First-principles data

With r2SCAN, from the elastic constants, we obtain for Ca15CoS16 (I4/mmm) a longitudinal elastic wave velocity of the polycrystalline aggregate of 6.67 km s⁻¹, a S-wave velocity V_S of the polycrystalline aggregate of 3.99 km s⁻¹ and a Debye temperature θ_D calculated from elastic constants of 463 K.